Calculated properties

transition state of the gas-phase ligand metathesis of CrO2Cl2 with Zn(C2H5)2 yielding CrO2(C2H5)Cl and Zn(C2H5)Cl, on the singlet surface / ωB97X-D3(BJ) / length of the breaking Cr–Cl bond 2.19 Å / Mayer bond order (MBO) of the Cr–Cl bond being broken 0.92 / length of the breaking Zn–C bond 2.02 Å / Mayer bond order (MBO) of the Zn–C bond being broken 0.77 / r(Cr–C) for the bond being formed 2.88 Å / forming-bond Cr-C Mayer BO 0.27
reaction of CrO2Cl2 with HCOOH to form CrO2(HCOO)Cl and HCl in the gas phase / ωB97X-D3(BJ) / Cr–Cl bond distance (reacting bond, first reactant) 2.11 Å / MBO of the reacting Cr–Cl bond in reactant 1 1.05 / q_Hirshfeld(Cr) in the first reactant 0.70 e / reacting H-O bond distance in reactant 2 0.97 Å / H-O Mayer BO (reacting bond, reactant 2) 0.95
gaseous CrCl2⁺, quartet, cation of: chromium dichloride / ωB97X-D3(BJ) / center-to-ligand Cr-Cl separation 2.051 Å / chlorine–chromium–chlorine angle 123 °
transition state of the gas-phase ligand metathesis of CrO2Cl2 with Si2H6 yielding CrH(O)2Cl and SiH3SiH2Cl, on the singlet surface / ωB97X-D3(BJ) / length of the breaking Cr–Cl bond 2.38 Å / Mayer bond order (MBO) of the Cr–Cl bond being broken 0.65 / length of the breaking Si–H bond 1.74 Å / Mayer bond order (MBO) of the Si–H bond being broken 0.34 / r(Cr–H) for the bond being formed 1.61 Å / forming-bond Cr-H Mayer BO 0.55